First-principles data

According to r2SCAN+D4, orthorhombic BaAl₂Te₄ in Cccm has a reciprocal of the direction-averaged inverse hole effective mass of 0.637 m₀.